ZnAs2O4 (space group P21/c), Dy on Zn's site by r2SCAN+rVV10 with HSE06 band edges → unpaired electron count excluding 4f shells at charge +1 0.00, unpaired electron count excluding 4f shells at charge 0 1, unpaired electron count excluding 4f shells at charge -1 0.00
β-TaON (space group P21/c), interstitial H by r2SCAN with HSE06 band edges → transition level (+1/-1) above Ev 2.80 eV, transition level (+1/-1) below Ec 0.32 eV
monoclinic Ca₂Zn₃Ga (space group Cm), (20-1) facet, terminated by CaGa over Zn by r²SCAN → electron work function 2.9 eV
1T-ZrS₂, P_{S} center by DD-RSH-CAM (remark: further charges may be stable) → transition level (+3/-1) above Ev 1.18 eV, transition level (+3/-1) below Ec 0.67 eV